Q: What does r2SCAN+U give for NaCuO (space group I4/mmm)?
A: The elongation of the equilibrium crystal shape is 1.18, the flatness of the Wulff polyhedron is 1, the fraction of the Wulff shape covered by the predominant {hkl} family is 70 %, the ⟨γ⟩_Wulff is 0.41 J m-2, the energy of formation of a 5 nm nanocrystal is -1.107 eV per atom and the Wulff shape sphericity Ψ is 0.81.

Q: What does r2SCAN give for MgCoNi (space group Imma)?
A: The maximum local magnetic moment is 1.86 μ_B, the magnetic polarization J is 0.61 T, the abs(P(E_F)) is 39 % and the energy advantage of parallel spin alignment over the best alternative arrangement is 25 meV per magnetic atom.

Q: What does r2SCAN+rVV10 give for NiAs-type RhTe?
A: The shear modulus G is 40 GPa and the elastic modulus (E) is 111 GPa.

Task: estimate the r2SCAN result for Li4Cu3Ni3Te2O16 (space group R32).
Answer: bulk elastic modulus 121 GPa

Q: What does r2SCAN+rVV10 give for the (001) surface of NdBiOS2 (space group P4/nmm)?
A: The surface energy γ is 0.29 J m-2.

Q: What does r2SCAN+rVV10 give for Zr4O5N2 (space group I4cm) (nonmagnetic calculation)?
A: The volume is 12.1 Å^3/atom.

Task: estimate the HSE06 result for a neutral selenium vacancy defect (Vac_Se) in MgCdZn2Se4 (space group I-4).
Answer: net moment change per monovacancy (ΔM_vac) 0.00 μ_B

Q: What does r2SCAN give for the (100) surface of Sr8Pd23TaO32 (space group Imm2)?
A: The work function φ is 3.45 eV.

Task: estimate the G0W0@r2SCAN result for CdSiP2 (space group I-42d) (atoms: as cut).
Answer: calculated E_g^G₀W₀ 2.10 eV
When it is measured, the band gap is 2.2 eV.

Task: estimate the r2SCAN+rVV10 result for Ba4Zr3TiO12 (space group P4/mmm).
Answer: elongation of the equilibrium crystal shape 1, flatness of the Wulff polyhedron 1.036, ⟨γ⟩_Wulff 1.39 J m-2, energy of formation of a 5 nm nanocrystal -3.444 eV per atom and Wulff shape sphericity Ψ 0.89

Task: estimate the r2SCAN result for phenacite-type Ge3N4 (nonmagnetic calculation).
Answer: ΔH_f -0.16 eV per atom
In experiments on Ge3N4 (phase not stated), the formation enthalpy is -15.1 kcal/mol (298 K).

Q: What does r2SCAN give for V3C2 (space group Cmcm)?
A: The volume is 9.7 Å^3/atom.

Task: estimate the r2SCAN result for interstitial N in Co3S4 (space group Fd-3m).
Answer: E_b of one added N atom -2.43 eV, relaxation volume Ω_rel of an interstitial nitrogen atom 6.1 Å^3 and net cell magnetic moment change ΔM for one added N atom 1 μ_B

Q: What does r2SCAN give for Cd2SiTe4 (space group I-42m)?
A: The ΔH_f is -0.36 eV per atom.

Q: What does r2SCAN+rVV10 give for Bi24RhSb7S48 (space group P1)?
A: The volume is 26.0 Å^3/atom.

Task: estimate the r2SCAN result for TiWB2(111) surface (space group Amm2).
Answer: surface energy γ 3.30 J m-2

Task: estimate the DD-RSH-CAM with spin-orbit coupling result for Y3IrO6 (space group R-3).
Answer: calculated excess of the smallest direct bandgap over the fundamental bandgap at the DD-RSH-CAM level 0.02 eV

Q: What does r2SCAN give for the (11-20) surface of HfTiAl (space group P-3m1)?
A: The work function φ is 4.43 eV.

Q: What does r2SCAN give for YThZn17 (space group R3m)?
A: The magnetic moment per atom is 0.00 μB/atom.

Task: estimate the r2SCAN result for Ca2Au4Zn3 (space group Cmcm).
Answer: magnetic moment per atom 0.00 μB/atom

Q: What does r2SCAN, from the Fermi surface give for Er2PdAl3 (space group P63/mmc)?
A: The directionally averaged Drude plasma energy is 3.58 eV.

Q: What does HSE06 give for Ca5Sb2Te2 (space group Cmce)?
A: The calculated band gap is 1.25 eV.

Task: estimate the r2SCAN result for In2AsS(110) surface (space group P4/mmm).
Answer: surface energy γ 0.35 J m-2

Q: What does HSE06 give for fresnoite-type Ba2VSi2O8?
A: The calculated smallest direct band-gap energy E_g,dir is 4.14 eV.